Simulation summary

At the PBEsol ΔSCF on r2SCAN+rVV10 geometries level, a Si atom (in SiH3; bonded to 3 H, and to Si of the surface) of the adsorbed product of the step Si-H* + SiH3(NiPr2) → Si-SiH3* + HNiPr2 on (2×1)-reconstructed Si(100) surface with each dimer atom capped by one H (coverage 0.85 × 10¹⁴ cm⁻²) (remark: its lab check passed, but had no case like this; the product may have lower forms) shows an EB(Si 2p3/2) (adsorbate-free surface E_vac = 0, calibrated to one experimental line) of 104.79 eV and a ΔBE(Si 2p3/2) vs. the substrate peak of 0.80 eV.
At the PBEsol on r2SCAN+rVV10 geometries level, a (110)-cut slab of B1-AlN (Fm-3m) with 16 cationic layers and vacuum on both sides (no adsorbates) (remark: not checked against measurements) shows a surface energy per unit area (mean of both faces) of 3.42 J/m2, an E_rel (ref. bulk WZ, P63mc) of 513.9 meV per cation, an energy of the crystal that it was cut from relative to the bulk wurtzite (P63mc) phase of 207.2 meV per cation and an absolute electrostatic potential energy difference between the vacuum regions on either side of the slab of 0.00 eV.
According to r2SCAN meta-GGA, interfacial Ni in the Rh(111)/Ti-TiN(111) coincidence interface (Ti-terminated TiN) (1 solute per 1.00 nm², 16:13 surface unit cell match, twist angle 13.9°, TiN strain -0.4% and -0.4%) (remark: this method missed its lab check; an idealized interface, with no sites tried inside the TiN; the conductor would break within itself first) has a change in ideal work of separation per segregant atom, Rice-Wang thermodynamic model, segregant on the Rh fracture surface (negative if embrittling) of -0.07 eV and a work of separation with solute minus that without, per area (solute on the Rh side of the fracture) of -0.01 J/m2.
According to r2SCAN-D4//PBE0-D3(BJ), the gas-phase reaction Ni(CH2CHCH2)2 → Ni + CH2CHCH2CH2CHCH2 (remark: the same calculation in ωB97M-V missed its lab check on main-group barriers; the saddle lies below the separated products; the products need a change of spin) has a ΔH‡ at 298 K for one step of 131.7 kJ mol⁻¹.
According to HSE06 (relaxed in HSE06), N on O's site in amorphous In-Ga oxide (In:Ga = 1:1) (at an O site originally bonded to Ga at 1.82 Å, Ga at 2.01 Å, In at 2.16 Å, In at 2.20 Å) (remark: a learned potential made the glass; not checked against measurements, and a related check on crystals missed; one site in one model; includes a lasting rearrangement of the glass) has an effective U of the defect of -1.13 eV.
At the r2SCAN meta-GGA level, 1/2[1-10](111) slip in indium phosphide InP [F-43m, #216] (shuffle-set slip, εzz = +3% (z along the slip-plane normal), with the work term for the corresponding constant stress) shows a length of the slip vector, b of 4.177 angstrom.
According to BEEF-vdW + harmonic transition-state theory on rescaled rev-vdW-DF2 geometries and vibrations, H migration toward the interior of NiAl at its Al/Ni-terminated (110) facet (hydrogen coverage 1.4 nm⁻², from the most favorable site at most 2.15 Å beneath the surface to the most favorable one 2.15–4.3 Å beneath it, neglecting quantum tunneling) (remark: not checked against measurements) has a log₁₀ rate constant (s⁻¹) at 200 °C of 6.8, a log₁₀ rate constant (s⁻¹) at 300 °C of 7.9 and a log₁₀ rate constant (s⁻¹) at 400 °C of 8.7.
At the HISS level, a Si dangling bond (backed by two Si and one O) with added Br near the interface of HfO2/SiO2 on Si(001) (0.6 Å into the Si from interface 1, the upper (001) face of Si against SiO2) (remark: one site in one model; the site was built around H, so may be tight; a lower structure may be missing; not checked against measurements) shows a passivation energy E_pass vs. molecular Br2 (EF = Ev + Eg/2 of Si, exothermic if negative) of -2.00 eV and a reaction energy for passivation by HBr with release of 1/2 H2 (EF at Si mid-gap, negative = exothermic) of -1.44 eV.